DFT results

[r2SCAN+rVV10] BaCa3Pt [No. 107]: platinum electric field gradient (Vzz) = 8.18 ×10²¹ V/m², EFG asymmetry parameter η at the Pt site = 0.00